Relaxed structures from a DFT study of these cases:
- a 2-atom Sb cluster on bare TaC(100)
- a single Sb adatom on bare TaC(100)
- a 3-atom Sb cluster on bare TaC(100)
- a 4-atom Sb cluster on bare TaC(100)
- a 5-atom Sb cluster on bare TaC(100)
- a 6-atom Sb cluster on bare TaC(100)

They can include metastable forms and reference structures, such as a clean host or a free molecule. Learned potentials proposed many of the starting structures, and made any amorphous part.

A slab (C52SbTa52), relaxed in r2SCAN+rVV10 with the first 52 atoms held:
105
Lattice="11.3545 0 0 0 11.3545 0 0 0 25.2" pbc="T T F"
C 0 0 2
Ta 2.184 0.437 2
C 4.367 0.873 2
Ta 6.551 1.31 2
C 8.734 1.747 2
Ta 10.918 2.184 2
C 1.747 2.62 2
Ta 3.93 3.057 2
C 6.114 3.494 2
Ta 8.298 3.93 2
C 10.481 4.367 2
Ta 1.31 4.804 2
C 3.494 5.24 2
Ta 5.677 5.677 2
C 7.861 6.114 2
Ta 10.044 6.551 2
C 0.873 6.987 2
Ta 3.057 7.424 2
C 5.24 7.861 2
Ta 7.424 8.298 2
C 9.608 8.734 2
Ta 0.437 9.171 2
C 2.62 9.608 2
Ta 4.804 10.044 2
C 6.987 10.481 2
Ta 9.171 10.918 2
Ta 0 0 4.227
C 2.184 0.437 4.227
Ta 4.367 0.873 4.227
C 6.551 1.31 4.227
Ta 8.734 1.747 4.227
C 10.918 2.184 4.227
Ta 1.747 2.62 4.227
C 3.93 3.057 4.227
Ta 6.114 3.494 4.227
C 8.298 3.93 4.227
Ta 10.481 4.367 4.227
C 1.31 4.804 4.227
Ta 3.494 5.24 4.227
C 5.677 5.677 4.227
Ta 7.861 6.114 4.227
C 10.044 6.551 4.227
Ta 0.873 6.987 4.227
C 3.057 7.424 4.227
Ta 5.24 7.861 4.227
C 7.424 8.298 4.227
Ta 9.608 8.734 4.227
C 0.437 9.171 4.227
Ta 2.62 9.608 4.227
C 4.804 10.044 4.227
Ta 6.987 10.481 4.227
C 9.171 10.918 4.227
Ta 2.187 0.434 6.396
Ta 6.553 1.311 6.401
Ta 10.915 2.183 6.401
Ta 3.929 3.06 6.396
Ta 8.299 3.927 6.401
Ta 1.318 4.818 6.425
Ta 5.663 5.686 6.424
Ta 10.047 6.552 6.396
Ta 3.057 7.424 6.45
Ta 7.421 8.295 6.396
Ta 0.451 9.164 6.425
Ta 4.796 10.03 6.425
Ta 9.172 10.92 6.401
C 4.369 0.871 6.475
C 8.734 1.746 6.476
C 1.745 2.623 6.473
C 6.113 3.497 6.476
C 10.484 4.369 6.477
C 3.493 5.24 6.491
C 7.858 6.112 6.473
C 0.873 6.989 6.489
C 5.24 7.861 6.49
C 9.61 8.735 6.474
C 2.621 9.607 6.49
C 6.986 10.48 6.476
C 0.003 11.353 6.477
Ta 4.375 0.884 8.545
Ta 8.735 1.747 8.549
Ta 1.739 2.61 8.544
Ta 6.125 3.493 8.549
Ta 7.871 6.106 8.544
Ta 9.598 8.742 8.545
Ta 6.989 10.491 8.549
Ta 11.345 0.001 8.55
Ta 10.48 4.357 8.55
Ta 3.504 5.183 8.6
Ta 0.817 6.978 8.598
C 3.056 7.425 8.572
Ta 5.298 7.871 8.599
Ta 2.61 9.665 8.598
C 2.183 0.437 8.737
C 6.552 1.306 8.726
C 10.918 2.187 8.727
C 3.931 3.057 8.737
C 8.294 3.93 8.727
C 1.302 4.795 8.713
C 5.686 5.669 8.713
C 10.044 6.55 8.736
C 7.425 8.298 8.738
C 0.429 9.179 8.714
C 4.812 10.053 8.713
C 9.175 10.918 8.726
Sb 3.059 7.423 10.737

A slab (C52SbTa52), relaxed in RPBE with the first 52 atoms held:
105
Lattice="11.3545 0 0 0 11.3545 0 0 0 25.2" pbc="T T F"
C 0 0 2
Ta 2.184 0.437 2
C 4.367 0.873 2
Ta 6.551 1.31 2
C 8.734 1.747 2
Ta 10.918 2.184 2
C 1.747 2.62 2
Ta 3.93 3.057 2
C 6.114 3.494 2
Ta 8.298 3.93 2
C 10.481 4.367 2
Ta 1.31 4.804 2
C 3.494 5.24 2
Ta 5.677 5.677 2
C 7.861 6.114 2
Ta 10.044 6.551 2
C 0.873 6.987 2
Ta 3.057 7.424 2
C 5.24 7.861 2
Ta 7.424 8.298 2
C 9.608 8.734 2
Ta 0.437 9.171 2
C 2.62 9.608 2
Ta 4.804 10.044 2
C 6.987 10.481 2
Ta 9.171 10.918 2
Ta 0 0 4.227
C 2.184 0.437 4.227
Ta 4.367 0.873 4.227
C 6.551 1.31 4.227
Ta 8.734 1.747 4.227
C 10.918 2.184 4.227
Ta 1.747 2.62 4.227
C 3.93 3.057 4.227
Ta 6.114 3.494 4.227
C 8.298 3.93 4.227
Ta 10.481 4.367 4.227
C 1.31 4.804 4.227
Ta 3.494 5.24 4.227
C 5.677 5.677 4.227
Ta 7.861 6.114 4.227
C 10.044 6.551 4.227
Ta 0.873 6.987 4.227
C 3.057 7.424 4.227
Ta 5.24 7.861 4.227
C 7.424 8.298 4.227
Ta 9.608 8.734 4.227
C 0.437 9.171 4.227
Ta 2.62 9.608 4.227
C 4.804 10.044 4.227
Ta 6.987 10.481 4.227
C 9.171 10.918 4.227
Ta 2.184 0.434 6.428
Ta 6.553 1.309 6.434
Ta 10.916 2.184 6.434
Ta 3.929 3.059 6.428
Ta 8.297 3.929 6.435
Ta 10.046 6.552 6.428
Ta 7.422 8.296 6.428
Ta 9.171 10.92 6.434
C 0.001 -0.001 6.503
C 4.368 0.871 6.5
C 8.734 1.747 6.502
C 1.746 2.623 6.5
C 6.112 3.494 6.503
C 10.482 4.369 6.503
Ta 1.316 4.815 6.459
C 3.493 5.24 6.519
Ta 5.665 5.683 6.459
C 7.858 6.113 6.5
C 0.873 6.988 6.519
Ta 3.057 7.424 6.484
C 5.241 7.86 6.519
C 9.61 8.736 6.5
Ta 0.449 9.164 6.459
C 2.621 9.608 6.519
Ta 4.797 10.032 6.459
C 6.986 10.479 6.503
Ta 11.345 0.002 8.605
Ta 4.374 0.882 8.599
Ta 8.734 1.747 8.604
Ta 1.74 2.612 8.599
Ta 6.123 3.491 8.605
Ta 10.479 4.358 8.605
Ta 7.869 6.107 8.599
C 3.057 7.424 8.642
Ta 9.599 8.741 8.599
Ta 6.99 10.49 8.605
Ta 3.503 5.187 8.656
Ta 0.82 6.978 8.657
Ta 5.294 7.87 8.656
Ta 2.611 9.661 8.657
C 2.183 0.439 8.807
C 6.551 1.306 8.797
C 10.917 2.188 8.797
C 3.93 3.055 8.807
C 8.293 3.93 8.797
C 1.302 4.796 8.785
C 5.685 5.669 8.785
C 10.042 6.55 8.807
C 7.426 8.298 8.807
C 0.429 9.179 8.785
C 4.812 10.052 8.785
C 9.175 10.918 8.797
Sb 3.058 7.424 10.845

A slab (C52SbTa52), relaxed in PBEsol with the first 52 atoms held:
105
Lattice="11.3545 0 0 0 11.3545 0 0 0 25.2" pbc="T T F"
C 0 0 2
Ta 2.184 0.437 2
C 4.367 0.873 2
Ta 6.551 1.31 2
C 8.734 1.747 2
Ta 10.918 2.184 2
C 1.747 2.62 2
Ta 3.93 3.057 2
C 6.114 3.494 2
Ta 8.298 3.93 2
C 10.481 4.367 2
Ta 1.31 4.804 2
C 3.494 5.24 2
Ta 5.677 5.677 2
C 7.861 6.114 2
Ta 10.044 6.551 2
C 0.873 6.987 2
Ta 3.057 7.424 2
C 5.24 7.861 2
Ta 7.424 8.298 2
C 9.608 8.734 2
Ta 0.437 9.171 2
C 2.62 9.608 2
Ta 4.804 10.044 2
C 6.987 10.481 2
Ta 9.171 10.918 2
Ta 0 0 4.227
C 2.184 0.437 4.227
Ta 4.367 0.873 4.227
C 6.551 1.31 4.227
Ta 8.734 1.747 4.227
C 10.918 2.184 4.227
Ta 1.747 2.62 4.227
C 3.93 3.057 4.227
Ta 6.114 3.494 4.227
C 8.298 3.93 4.227
Ta 10.481 4.367 4.227
C 1.31 4.804 4.227
Ta 3.494 5.24 4.227
C 5.677 5.677 4.227
Ta 7.861 6.114 4.227
C 10.044 6.551 4.227
Ta 0.873 6.987 4.227
C 3.057 7.424 4.227
Ta 5.24 7.861 4.227
C 7.424 8.298 4.227
Ta 9.608 8.734 4.227
C 0.437 9.171 4.227
Ta 2.62 9.608 4.227
C 4.804 10.044 4.227
Ta 6.987 10.481 4.227
C 9.171 10.918 4.227
Ta 2.186 0.434 6.387
Ta 6.553 1.311 6.392
Ta 10.915 2.183 6.392
Ta 3.929 3.06 6.387
Ta 8.298 3.928 6.392
Ta 1.318 4.817 6.415
Ta 5.664 5.685 6.415
Ta 10.047 6.553 6.387
Ta 3.057 7.424 6.44
Ta 7.421 8.295 6.387
Ta 0.45 9.164 6.415
Ta 4.796 10.03 6.415
Ta 9.171 10.92 6.392
C 4.369 0.87 6.457
C 8.734 1.747 6.459
C 1.745 2.623 6.457
C 6.112 3.495 6.46
C 10.483 4.369 6.459
C 3.493 5.239 6.472
C 7.858 6.112 6.457
C 0.872 6.988 6.471
C 5.242 7.86 6.472
C 9.611 8.736 6.457
C 2.621 9.608 6.471
C 6.986 10.479 6.46
C 0.002 11.353 6.46
Ta 11.345 0.001 8.526
Ta 4.375 0.883 8.521
Ta 8.734 1.747 8.525
Ta 1.739 2.61 8.521
Ta 6.124 3.492 8.526
Ta 10.479 4.357 8.526
Ta 7.87 6.106 8.521
Ta 9.598 8.742 8.521
Ta 6.989 10.491 8.526
Ta 3.503 5.184 8.572
Ta 0.817 6.978 8.572
C 3.057 7.424 8.552
Ta 5.297 7.871 8.572
Ta 2.61 9.664 8.572
C 2.183 0.438 8.713
C 6.551 1.306 8.703
C 10.917 2.188 8.704
C 3.931 3.056 8.713
C 8.293 3.93 8.704
C 1.302 4.796 8.694
C 5.685 5.669 8.694
C 10.043 6.55 8.713
C 7.425 8.298 8.713
C 0.429 9.179 8.694
C 4.812 10.052 8.694
C 9.175 10.918 8.703
Sb 3.059 7.423 10.703

A slab (C52Sb2Ta52), relaxed in r2SCAN+rVV10 with the first 52 atoms held:
106
Lattice="11.3545 0 0 0 11.3545 0 0 0 25.2" pbc="T T F"
C 0 0 2
Ta 2.184 0.437 2
C 4.367 0.873 2
Ta 6.551 1.31 2
C 8.734 1.747 2
Ta 10.918 2.184 2
C 1.747 2.62 2
Ta 3.93 3.057 2
C 6.114 3.494 2
Ta 8.298 3.93 2
C 10.481 4.367 2
Ta 1.31 4.804 2
C 3.494 5.24 2
Ta 5.677 5.677 2
C 7.861 6.114 2
Ta 10.044 6.551 2
C 0.873 6.987 2
Ta 3.057 7.424 2
C 5.24 7.861 2
Ta 7.424 8.298 2
C 9.608 8.734 2
Ta 0.437 9.171 2
C 2.62 9.608 2
Ta 4.804 10.044 2
C 6.987 10.481 2
Ta 9.171 10.918 2
Ta 0 0 4.227
C 2.184 0.437 4.227
Ta 4.367 0.873 4.227
C 6.551 1.31 4.227
Ta 8.734 1.747 4.227
C 10.918 2.184 4.227
Ta 1.747 2.62 4.227
C 3.93 3.057 4.227
Ta 6.114 3.494 4.227
C 8.298 3.93 4.227
Ta 10.481 4.367 4.227
C 1.31 4.804 4.227
Ta 3.494 5.24 4.227
C 5.677 5.677 4.227
Ta 7.861 6.114 4.227
C 10.044 6.551 4.227
Ta 0.873 6.987 4.227
C 3.057 7.424 4.227
Ta 5.24 7.861 4.227
C 7.424 8.298 4.227
Ta 9.608 8.734 4.227
C 0.437 9.171 4.227
Ta 2.62 9.608 4.227
C 4.804 10.044 4.227
Ta 6.987 10.481 4.227
C 9.171 10.918 4.227
Ta 6.569 1.307 6.407
Ta 10.921 2.168 6.439
Ta 3.916 3.047 6.407
Ta 8.302 3.912 6.4
Ta 1.317 4.783 6.4
Ta 5.676 5.677 6.4
Ta 10.042 6.559 6.394
Ta 3.059 7.429 6.405
Ta 7.418 8.31 6.404
Ta 0.431 9.193 6.399
Ta 4.803 10.05 6.398
C 11.353 0.004 6.475
Ta 2.143 0.449 6.466
C 4.364 0.873 6.469
C 8.741 1.746 6.492
C 1.744 2.616 6.489
C 6.112 3.491 6.478
C 10.481 4.368 6.479
C 3.493 5.238 6.481
C 7.86 6.114 6.475
C 0.874 6.989 6.474
C 5.241 7.864 6.475
C 9.606 8.743 6.482
C 2.618 9.614 6.482
C 6.991 10.486 6.47
Ta 9.204 10.947 6.469
Ta 4.359 0.867 8.546
Ta 6.112 3.489 8.548
Ta 7.855 6.11 8.541
Ta 0.875 6.985 8.538
Ta 5.246 7.863 8.547
C 10.909 2.236 8.605
Ta 1.728 2.648 8.649
Ta 10.477 4.388 8.553
Ta 3.495 5.246 8.553
Ta 9.596 8.71 8.559
Ta 2.638 9.592 8.562
Ta 6.995 10.485 8.552
C 2.228 0.419 8.701
C 6.547 1.314 8.717
Ta 8.74 1.782 8.651
C 3.94 3.062 8.712
C 8.298 3.936 8.737
C 1.31 4.806 8.736
C 5.677 5.677 8.721
C 10.044 6.554 8.72
C 3.056 7.419 8.724
C 7.419 8.295 8.723
C 0.438 9.165 8.713
C 4.801 10.04 8.721
C 9.134 10.885 8.698
Ta 0.012 11.306 8.659
Sb 9.821 0.519 11.142
Sb 1.216 1.071 11.145

A slab (C52Sb2Ta52, net moment 1.1 μB), relaxed in r2SCAN+rVV10 with the first 52 atoms held:
106
Lattice="11.3545 0 0 0 11.3545 0 0 0 25.2" pbc="T T F"
C 0 0 2
Ta 2.184 0.437 2
C 4.367 0.873 2
Ta 6.551 1.31 2
C 8.734 1.747 2
Ta 10.918 2.184 2
C 1.747 2.62 2
Ta 3.93 3.057 2
C 6.114 3.494 2
Ta 8.298 3.93 2
C 10.481 4.367 2
Ta 1.31 4.804 2
C 3.494 5.24 2
Ta 5.677 5.677 2
C 7.861 6.114 2
Ta 10.044 6.551 2
C 0.873 6.987 2
Ta 3.057 7.424 2
C 5.24 7.861 2
Ta 7.424 8.298 2
C 9.608 8.734 2
Ta 0.437 9.171 2
C 2.62 9.608 2
Ta 4.804 10.044 2
C 6.987 10.481 2
Ta 9.171 10.918 2
Ta 0 0 4.227
C 2.184 0.437 4.227
Ta 4.367 0.873 4.227
C 6.551 1.31 4.227
Ta 8.734 1.747 4.227
C 10.918 2.184 4.227
Ta 1.747 2.62 4.227
C 3.93 3.057 4.227
Ta 6.114 3.494 4.227
C 8.298 3.93 4.227
Ta 10.481 4.367 4.227
C 1.31 4.804 4.227
Ta 3.494 5.24 4.227
C 5.677 5.677 4.227
Ta 7.861 6.114 4.227
C 10.044 6.551 4.227
Ta 0.873 6.987 4.227
C 3.057 7.424 4.227
Ta 5.24 7.861 4.227
C 7.424 8.298 4.227
Ta 9.608 8.734 4.227
C 0.437 9.171 4.227
Ta 2.62 9.608 4.227
C 4.804 10.044 4.227
Ta 6.987 10.481 4.227
C 9.171 10.918 4.227
Ta 2.165 0.41 6.434
Ta 6.555 1.309 6.401
Ta 10.921 2.162 6.418
Ta 3.932 3.054 6.404
Ta 8.297 3.93 6.406
Ta 1.31 4.804 6.395
Ta 5.677 5.677 6.406
Ta 10.043 6.554 6.404
Ta 3.054 7.446 6.417
Ta 7.42 8.299 6.4
Ta 0.456 9.197 6.434
Ta 4.779 10.039 6.416
Ta 9.196 10.923 6.417
C 4.364 0.87 6.477
C 8.735 1.747 6.478
C 1.748 2.615 6.477
C 6.113 3.492 6.475
C 10.483 4.364 6.474
C 3.492 5.244 6.474
C 7.862 6.116 6.475
C 0.873 6.992 6.478
C 5.239 7.861 6.479
C 9.611 8.738 6.477
C 2.617 9.609 6.473
C 6.987 10.481 6.473
C 0.004 11.353 6.472
Ta 6.11 3.497 8.548
Ta 10.482 4.362 8.546
Ta 3.492 5.245 8.546
Ta 7.865 6.111 8.548
Ta 6.987 10.481 8.543
Ta 11.333 0.014 8.63
Ta 4.374 0.878 8.551
Ta 8.726 1.749 8.554
Ta 1.752 2.629 8.55
Ta 0.868 6.978 8.55
Ta 5.249 7.858 8.554
Ta 9.601 8.73 8.551
Ta 2.643 9.593 8.633
C 2.205 0.468 8.662
C 6.554 1.312 8.721
C 10.918 2.19 8.73
C 3.933 3.058 8.724
C 8.298 3.931 8.723
C 1.31 4.804 8.721
C 5.677 5.676 8.723
C 10.042 6.55 8.724
C 3.057 7.418 8.73
C 7.42 8.296 8.721
C 0.414 9.14 8.661
C 4.809 10.046 8.731
C 9.165 10.916 8.732
Sb 1.324 10.482 11.133
Sb 1.444 10.46 13.726

A slab (C52Sb2Ta52), relaxed in RPBE with the first 52 atoms held:
106
Lattice="11.3545 0 0 0 11.3545 0 0 0 25.2" pbc="T T F"
C 0 0 2
Ta 2.184 0.437 2
C 4.367 0.873 2
Ta 6.551 1.31 2
C 8.734 1.747 2
Ta 10.918 2.184 2
C 1.747 2.62 2
Ta 3.93 3.057 2
C 6.114 3.494 2
Ta 8.298 3.93 2
C 10.481 4.367 2
Ta 1.31 4.804 2
C 3.494 5.24 2
Ta 5.677 5.677 2
C 7.861 6.114 2
Ta 10.044 6.551 2
C 0.873 6.987 2
Ta 3.057 7.424 2
C 5.24 7.861 2
Ta 7.424 8.298 2
C 9.608 8.734 2
Ta 0.437 9.171 2
C 2.62 9.608 2
Ta 4.804 10.044 2
C 6.987 10.481 2
Ta 9.171 10.918 2
Ta 0 0 4.227
C 2.184 0.437 4.227
Ta 4.367 0.873 4.227
C 6.551 1.31 4.227
Ta 8.734 1.747 4.227
C 10.918 2.184 4.227
Ta 1.747 2.62 4.227
C 3.93 3.057 4.227
Ta 6.114 3.494 4.227
C 8.298 3.93 4.227
Ta 10.481 4.367 4.227
C 1.31 4.804 4.227
Ta 3.494 5.24 4.227
C 5.677 5.677 4.227
Ta 7.861 6.114 4.227
C 10.044 6.551 4.227
Ta 0.873 6.987 4.227
C 3.057 7.424 4.227
Ta 5.24 7.861 4.227
C 7.424 8.298 4.227
Ta 9.608 8.734 4.227
C 0.437 9.171 4.227
Ta 2.62 9.608 4.227
C 4.804 10.044 4.227
Ta 6.987 10.481 4.227
C 9.171 10.918 4.227
Ta 6.567 1.309 6.437
Ta 3.918 3.049 6.44
Ta 8.302 3.914 6.436
Ta 1.315 4.785 6.439
Ta 5.676 5.677 6.436
Ta 10.043 6.557 6.429
Ta 3.057 7.427 6.438
Ta 7.421 8.306 6.438
Ta 0.431 9.191 6.439
Ta 4.8 10.048 6.432
C 11.353 0.004 6.508
Ta 2.148 0.449 6.497
C 4.364 0.873 6.497
C 8.739 1.746 6.52
Ta 10.921 2.169 6.471
C 1.744 2.617 6.517
C 6.112 3.492 6.505
C 10.481 4.367 6.508
C 3.494 5.239 6.507
C 7.861 6.113 6.501
C 0.874 6.989 6.498
C 5.24 7.863 6.501
C 9.606 8.742 6.509
C 2.617 9.613 6.511
C 6.991 10.485 6.498
Ta 9.198 10.944 6.496
Ta 4.363 0.869 8.6
Ta 6.114 3.491 8.604
Ta 10.479 4.384 8.61
Ta 3.495 5.244 8.61
Ta 7.857 6.111 8.598
Ta 0.876 6.983 8.593
Ta 5.245 7.862 8.603
Ta 9.599 8.717 8.614
Ta 2.631 9.595 8.618
Ta 6.991 10.484 8.605
Ta 8.737 1.772 8.709
C 10.911 2.225 8.676
Ta 1.736 2.643 8.706
Ta 0.005 11.323 8.728
C 2.222 0.42 8.774
C 6.547 1.313 8.787
C 3.94 3.061 8.784
C 8.298 3.938 8.807
C 1.31 4.808 8.809
C 5.677 5.677 8.792
C 10.044 6.554 8.786
C 3.056 7.42 8.793
C 7.419 8.295 8.795
C 0.437 9.165 8.786
C 4.802 10.041 8.791
C 9.14 10.888 8.768
Sb 9.816 0.589 11.31
Sb 1.206 1.136 11.307

A slab (C52Sb2Ta52), relaxed in PBEsol with the first 52 atoms held:
106
Lattice="11.3545 0 0 0 11.3545 0 0 0 25.2" pbc="T T F"
C 0 0 2
Ta 2.184 0.437 2
C 4.367 0.873 2
Ta 6.551 1.31 2
C 8.734 1.747 2
Ta 10.918 2.184 2
C 1.747 2.62 2
Ta 3.93 3.057 2
C 6.114 3.494 2
Ta 8.298 3.93 2
C 10.481 4.367 2
Ta 1.31 4.804 2
C 3.494 5.24 2
Ta 5.677 5.677 2
C 7.861 6.114 2
Ta 10.044 6.551 2
C 0.873 6.987 2
Ta 3.057 7.424 2
C 5.24 7.861 2
Ta 7.424 8.298 2
C 9.608 8.734 2
Ta 0.437 9.171 2
C 2.62 9.608 2
Ta 4.804 10.044 2
C 6.987 10.481 2
Ta 9.171 10.918 2
Ta 0 0 4.227
C 2.184 0.437 4.227
Ta 4.367 0.873 4.227
C 6.551 1.31 4.227
Ta 8.734 1.747 4.227
C 10.918 2.184 4.227
Ta 1.747 2.62 4.227
C 3.93 3.057 4.227
Ta 6.114 3.494 4.227
C 8.298 3.93 4.227
Ta 10.481 4.367 4.227
C 1.31 4.804 4.227
Ta 3.494 5.24 4.227
C 5.677 5.677 4.227
Ta 7.861 6.114 4.227
C 10.044 6.551 4.227
Ta 0.873 6.987 4.227
C 3.057 7.424 4.227
Ta 5.24 7.861 4.227
C 7.424 8.298 4.227
Ta 9.608 8.734 4.227
C 0.437 9.171 4.227
Ta 2.62 9.608 4.227
C 4.804 10.044 4.227
Ta 6.987 10.481 4.227
C 9.171 10.918 4.227
Ta 2.176 0.434 6.427
Ta 6.557 1.3 6.402
Ta 10.924 2.169 6.422
Ta 3.929 3.047 6.407
Ta 8.299 3.928 6.386
Ta 1.313 4.801 6.387
Ta 5.677 5.677 6.388
Ta 10.041 6.554 6.385
Ta 3.056 7.427 6.384
Ta 7.427 8.307 6.406
Ta 0.431 9.185 6.422
Ta 4.797 10.056 6.402
Ta 9.18 10.919 6.426
C 0 0 6.48
C 4.37 0.875 6.466
C 8.738 1.748 6.47
C 1.746 2.62 6.472
C 6.115 3.49 6.46
C 10.483 4.363 6.46
C 3.495 5.238 6.457
C 7.859 6.117 6.457
C 0.871 6.991 6.46
C 5.24 7.864 6.461
C 9.608 8.735 6.472
C 2.617 9.607 6.47
C 6.985 10.479 6.467
Ta 6.11 3.505 8.526
Ta 10.478 4.378 8.524
Ta 3.5 5.247 8.521
Ta 7.854 6.107 8.521
Ta 0.875 6.977 8.523
Ta 5.245 7.851 8.527
C 2.189 0.437 8.554
Ta 4.408 0.893 8.564
Ta 8.72 1.802 8.565
Ta 1.738 2.678 8.572
Ta 9.614 8.677 8.573
Ta 2.636 9.553 8.566
Ta 6.947 10.463 8.563
C 9.165 10.917 8.554
Ta 0 11.352 8.627
C 6.542 1.319 8.702
C 10.919 2.194 8.693
C 3.941 3.067 8.693
C 8.3 3.933 8.711
C 1.31 4.803 8.712
C 5.677 5.677 8.703
C 10.045 6.552 8.713
C 3.054 7.421 8.711
C 7.413 8.288 8.693
C 0.436 9.161 8.692
C 4.813 10.035 8.702
Sb 2.2 0.439 10.712
Sb 9.159 10.907 10.712

A slab (C52Sb2Ta52, net moment 0.9 μB), relaxed in RPBE with the first 52 atoms held:
106
Lattice="11.3545 0 0 0 11.3545 0 0 0 25.2" pbc="T T F"
C 0 0 2
Ta 2.184 0.437 2
C 4.367 0.873 2
Ta 6.551 1.31 2
C 8.734 1.747 2
Ta 10.918 2.184 2
C 1.747 2.62 2
Ta 3.93 3.057 2
C 6.114 3.494 2
Ta 8.298 3.93 2
C 10.481 4.367 2
Ta 1.31 4.804 2
C 3.494 5.24 2
Ta 5.677 5.677 2
C 7.861 6.114 2
Ta 10.044 6.551 2
C 0.873 6.987 2
Ta 3.057 7.424 2
C 5.24 7.861 2
Ta 7.424 8.298 2
C 9.608 8.734 2
Ta 0.437 9.171 2
C 2.62 9.608 2
Ta 4.804 10.044 2
C 6.987 10.481 2
Ta 9.171 10.918 2
Ta 0 0 4.227
C 2.184 0.437 4.227
Ta 4.367 0.873 4.227
C 6.551 1.31 4.227
Ta 8.734 1.747 4.227
C 10.918 2.184 4.227
Ta 1.747 2.62 4.227
C 3.93 3.057 4.227
Ta 6.114 3.494 4.227
C 8.298 3.93 4.227
Ta 10.481 4.367 4.227
C 1.31 4.804 4.227
Ta 3.494 5.24 4.227
C 5.677 5.677 4.227
Ta 7.861 6.114 4.227
C 10.044 6.551 4.227
Ta 0.873 6.987 4.227
C 3.057 7.424 4.227
Ta 5.24 7.861 4.227
C 7.424 8.298 4.227
Ta 9.608 8.734 4.227
C 0.437 9.171 4.227
Ta 2.62 9.608 4.227
C 4.804 10.044 4.227
Ta 6.987 10.481 4.227
C 9.171 10.918 4.227
Ta 6.555 1.309 6.434
Ta 3.931 3.053 6.439
Ta 8.298 3.93 6.44
Ta 1.31 4.804 6.428
Ta 5.677 5.678 6.44
Ta 10.044 6.554 6.438
Ta 7.42 8.299 6.434
C 0.002 -0.001 6.503
Ta 2.167 0.413 6.471
C 4.365 0.871 6.505
C 8.736 1.746 6.505
Ta 10.921 2.165 6.453
C 1.747 2.617 6.505
C 6.113 3.492 6.502
C 10.483 4.364 6.501
C 3.492 5.243 6.501
C 7.861 6.115 6.502
C 0.873 6.991 6.505
Ta 3.054 7.443 6.452
C 5.239 7.861 6.506
C 9.61 8.737 6.505
Ta 0.454 9.194 6.47
C 2.618 9.608 6.503
Ta 4.782 10.04 6.451
C 6.987 10.481 6.5
Ta 9.193 10.922 6.452
Ta 4.374 0.877 8.607
Ta 8.727 1.75 8.61
Ta 1.751 2.629 8.606
Ta 6.111 3.496 8.604
Ta 10.482 4.364 8.601
Ta 3.493 5.244 8.601
Ta 7.864 6.112 8.604
Ta 0.869 6.978 8.606
Ta 5.248 7.858 8.61
Ta 9.601 8.731 8.607
Ta 6.987 10.481 8.599
Ta 11.337 0.011 8.691
C 2.202 0.464 8.739
C 0.418 9.144 8.737
Ta 2.639 9.595 8.693
C 6.554 1.311 8.791
C 10.917 2.19 8.798
C 3.933 3.057 8.795
C 8.298 3.932 8.794
C 1.31 4.804 8.791
C 5.677 5.676 8.794
C 10.042 6.55 8.795
C 3.057 7.417 8.799
C 7.421 8.296 8.791
C 4.81 10.045 8.8
C 9.165 10.917 8.8
Sb 1.323 10.491 11.295
Sb 1.418 10.536 13.917

A slab (C52Sb2Ta52, net moment 0.9 μB), relaxed in PBEsol with the first 52 atoms held:
106
Lattice="11.3545 0 0 0 11.3545 0 0 0 25.2" pbc="T T F"
C 0 0 2
Ta 2.184 0.437 2
C 4.367 0.873 2
Ta 6.551 1.31 2
C 8.734 1.747 2
Ta 10.918 2.184 2
C 1.747 2.62 2
Ta 3.93 3.057 2
C 6.114 3.494 2
Ta 8.298 3.93 2
C 10.481 4.367 2
Ta 1.31 4.804 2
C 3.494 5.24 2
Ta 5.677 5.677 2
C 7.861 6.114 2
Ta 10.044 6.551 2
C 0.873 6.987 2
Ta 3.057 7.424 2
C 5.24 7.861 2
Ta 7.424 8.298 2
C 9.608 8.734 2
Ta 0.437 9.171 2
C 2.62 9.608 2
Ta 4.804 10.044 2
C 6.987 10.481 2
Ta 9.171 10.918 2
Ta 0 0 4.227
C 2.184 0.437 4.227
Ta 4.367 0.873 4.227
C 6.551 1.31 4.227
Ta 8.734 1.747 4.227
C 10.918 2.184 4.227
Ta 1.747 2.62 4.227
C 3.93 3.057 4.227
Ta 6.114 3.494 4.227
C 8.298 3.93 4.227
Ta 10.481 4.367 4.227
C 1.31 4.804 4.227
Ta 3.494 5.24 4.227
C 5.677 5.677 4.227
Ta 7.861 6.114 4.227
C 10.044 6.551 4.227
Ta 0.873 6.987 4.227
C 3.057 7.424 4.227
Ta 5.24 7.861 4.227
C 7.424 8.298 4.227
Ta 9.608 8.734 4.227
C 0.437 9.171 4.227
Ta 2.62 9.608 4.227
C 4.804 10.044 4.227
Ta 6.987 10.481 4.227
C 9.171 10.918 4.227
Ta 2.165 0.411 6.427
Ta 6.555 1.309 6.392
Ta 10.921 2.163 6.408
Ta 3.932 3.054 6.395
Ta 8.297 3.93 6.397
Ta 1.31 4.804 6.386
Ta 5.678 5.677 6.397
Ta 10.043 6.554 6.395
Ta 3.054 7.444 6.407
Ta 7.42 8.298 6.391
Ta 0.456 9.197 6.426
Ta 4.78 10.039 6.406
Ta 9.195 10.923 6.407
C 0.002 -0.001 6.455
C 4.365 0.87 6.461
C 8.735 1.747 6.462
C 1.747 2.616 6.462
C 6.113 3.492 6.459
C 10.483 4.364 6.458
C 3.492 5.243 6.457
C 7.862 6.115 6.459
C 0.873 6.992 6.462
C 5.239 7.861 6.462
C 9.61 8.737 6.461
C 2.618 9.608 6.455
C 6.987 10.481 6.456
Ta 4.373 0.877 8.529
Ta 8.726 1.75 8.531
Ta 1.751 2.629 8.528
Ta 6.11 3.496 8.525
Ta 10.482 4.363 8.523
Ta 3.492 5.245 8.522
Ta 7.865 6.111 8.525
Ta 0.869 6.978 8.528
Ta 5.249 7.857 8.531
Ta 9.602 8.731 8.528
Ta 6.987 10.481 8.52
Ta 11.332 0.015 8.599
Ta 2.644 9.592 8.601
C 2.204 0.467 8.653
C 6.554 1.311 8.697
C 10.917 2.19 8.706
C 3.933 3.057 8.699
C 8.298 3.932 8.699
C 1.31 4.804 8.697
C 5.677 5.676 8.699
C 10.042 6.55 8.699
C 3.058 7.417 8.706
C 7.421 8.296 8.697
C 0.415 9.141 8.652
C 4.81 10.045 8.707
C 9.165 10.917 8.707
Sb 1.322 10.488 11.092
Sb 1.435 10.479 13.672
